Computed values

- TiVPd4 (C2/m): HSE06 (remark: doubtful: it includes the strain energy of another functional's geometry) energy of mixing from VPd2 and TiPd2 in the Immm structure 28.67 meV/atom